Simulation summary

Task: estimate the DFT (r2SCAN) result for Al6F27RbSi2 (No. 187).
Answer: enthalpy of formation -3.7 eV per atom